Ge at the (10-13)[1-210] symmetric tilt grain boundary in hcp Ru, substituting on the most compressed Ru site, one solute atom per 0.67 nm²
functional: r2SCAN meta-GGA
remark: this method missed its lab check
segregation energy relative to a substitutional site in bulk Ru (negative = favorable segregation): -0.34 eV